compound	space group	case	theory	work function [eV]
tetragonal La2Cu2Ag	P4/mbm	(201) surface	r²SCAN	3.0
cubic Laves phase HoRh2	-	(110) surface	r²SCAN	4.0